Calculated properties

Within RPBE ΔSCF on r2SCAN+rVV10 geometries, a Si atom (bonded to 4 O) of intact adsorbed Si(OEt)4 on Rh(111) (clean surface) (1.01 nm⁻² coverage) (remark: its lab check passed, but had no case like this; the hole is probably overscreened in this small cell) is found to have a Si 2p3/2 core-electron binding energy (CEBE) from E_F on a scale anchored to one measured line of 103.06 eV.
hexafluorobutadiene adsorbed on AlN(0001), with NH2 on three in four of the top Al atoms and NH3 on the rest (coverage 1.00 per nm², intact) was studied in r2SCAN+rVV10 (remark: not checked against measurements; the slab has an unscreened polarization field; at best metastable, as a reacted form is lower in r2SCAN+rVV10), where its E_ads (negative for stable adsorption) equals -0.52 eV.
Within harmonic transition-state theory on r2SCAN+rVV10//rev-vdW-DF2, the reaction AlCpCl* → Al(Cp)* + Cl* on Al/Rh-terminated RhAl(110) (remark: the same calculation in rev-vdW-DF2 missed its lab check on barriers) is found to have a log10 of the forward rate constant in s⁻¹ at 200 °C of 5.2, a log10 of the forward rate constant in s⁻¹ at 300 °C of 6.8, a log10 of the forward rate constant in s⁻¹ at 400 °C of 7.9 and a log10 of the reverse rate constant in s⁻¹ at 300 °C, per site at unit coverages of 7.4.
Within B2GP-PLYP-D3(BJ)//ωB97X-D3(BJ), the Cl⁻ + PtCl(CO)2⁺ ion-pair channel of gas-phase PtCl2(CO)2 under electron impact (remark: not checked against measurements) is found to have a minimum energy thermochemically required for the reaction at 0 K of 8.28 eV.
Within PBEsol ΔSCF on r2SCAN geometries, an Al atom (bonded to 1 O at 1.88 Å, 1 N at 2.00 Å and 3 Ti at 2.81 to 2.98 Å; bonded to the added N; in the electrode's outer plane) at interstitial N (0.4 Å outside the electrode's outer plane) in a stack of Ti3AlC(001)/m-HfO2(001)/Ti3AlC(001) MIM structure (remark: atoms' shifts narrowly missed their lab check; one small model of the interface; the stack's own moments are left out; the frozen core made Al's shifts 12% off in test molecules) is found to have a change in the same atom's Al 2p binding energy on introducing the defect of 0.43 eV, a ΔE_B^initial(Al 2p) vs. the same atom without the defect of 0.25 eV and a final-state term of ΔE_B(Al 2p) relative to the same atom in the defect-free model of 0.18 eV.
gaseous OsOCl (name: chlorooxoosmium) was studied in ωB97X-D3(BJ), where its Os–O interatomic distance equals 1.639 angstrom, its Os–Cl interatomic distance equals 2.190 angstrom and its ∠Cl–Os–O equals 140 deg.
gaseous W(NtBu)2 (name: bis(tert-butylimido)tungsten) was studied in ωB97M-V//ωB97X-D3(BJ), where its W 5d weight in the excess-electron MO of the relaxed anion equals 67 %, its N 2p weight in the excess-electron MO of the relaxed anion equals 14 %, its W 6s weight in the excess-electron MO of the relaxed anion equals 9 %, its contribution from outside the free atoms' occupied shells to the extra electron's orbital in the optimised anion equals 9 % and its r_rms of the extra electron's orbital in the relaxed anion equals 1.6 angstrom.
Within r2SCAN+rVV10, the reaction [C2H3O2]* + Mo(C6H6)2 → [C2H3O2]Mo(C6H6)* + C6H6 at a full inhibitor layer of acetic acid (bound by AcOH + NH2* → C2H3O2* + NH3; 4.3 per nm²), less one molecule per cell, on amorphous Si3N4 surface with 4.3 NH2 nm⁻² and 4.3 NH nm⁻² (simulation cell cross-section 1.16 nm²) (remark: not checked against measurements; from a constrained structure, not a true saddle; its edge-sharing tetrahedra may be unusually reactive; one patch of a glass that a learned potential made; the slab has a lower form; the true top may be higher) is found to have an E_a from the adsorbed state of 0.70 eV.